DFT results

1. Sb2Se2Te (space group R-3m), +2% uniaxial strain along [11-20], other dimensions held: MACE-MPA-0+D3(BJ) (machine-learned potential) energy relative to the unstrained cell 2.329 meV/atom, uniaxial stress, positive in tension 1.309 GPa